{"formula": "tetragonal Ag2CdSnTe4", "sg": "No. 121", "case": "uniaxial strain ε = -1% along [001]", "xc": "M11", "computed Eg [eV]": 4.5}
{"formula": "hexagonal Mg3Ni2PdGa3", "sg": "No. 174", "case": "uniaxial strain ε = +1% along [11-20]", "xc": "PBEsol", "computed Eg [eV]": 0.0}
{"formula": "Ru2FeAl", "sg": "Fm-3m", "xc": "r2SCAN", "remark": "not the ground state", "computed Eg [eV]": 0.0}
{"formula": "In2Al2NAs3", "sg": "Pmm2", "case": "-1% uniaxial strain along [001]", "xc": "PBEsol", "computed Eg [eV]": 0.0}